Computed values

crystal & symmetry & method & remark & result & expt. \\
\hline
inverse spinel magnesium ferrite & Imma & LDA & - & spin moment of Fe 3.01 μB & MgFe2O4 (spinel, Fd-3m): ordered moment 3.89 μB (for Fe, Fe3+ on tetrahedral A site, 14 mol% Mg on A sites, neutron diffraction) \\
perovskite KCoF3 & Pm-3m & LDA & the same as without the splitting, since it is a metal in LDA & highest phonon at Γ with LO-TO splitting 486 cm⁻¹ & - \\